Simulation summary

HSE06@PBE predicts that the Ga5AlN6 (10-10) surface (P31m) (thickness t = 9.6 Å) has an electron affinity of 3.62 eV. r2SCAN+D3(BJ) predicts that a sheet of Bi2Sb4Te9 (Cm) (2 layers) has a calculated smallest direct gap of 0.712 eV. DFT-PBEsol predicts that AgInSe2 (P4/nmm) has a formation energy of -0.28 eV per atom. In experiments on AgInSe2 (I-42d), the formation enthalpy is -241.8 kJ/mol. DFT-PBE predicts that Ir4C (Pm-3m) has a formation energy of 0.65 eV per atom. DFT-PBEsol gives the V2NbSi6 (001) surface (C222) (thickness t = 6.4 Å) a mean distance to the nearest neighbour of 2.502 Å, a distance between the film's outermost nuclei of 4.449 Å and a shortest distance between two atoms of 2.425 Å. DFT-PBEsol gives NiNa2O2 (P-3m1) (remark: doubtful: the moment doesn't fit the electron count, so bands are partly filled on this k-mesh) a calculated gap between filled and empty levels of 0.000 eV. DFT-r2SCAN gives the ordered Mg0.5Zn0.5O (110) surface (P4/mmm) (thickness t = 12.7 Å) a surface energy of 0.95 J/m². PET-OMat-S (machine-learned potential) gives ordered Sn0.5Si0.3Ge0.2 (R3m) a formation energy of 0.17 eV per atom.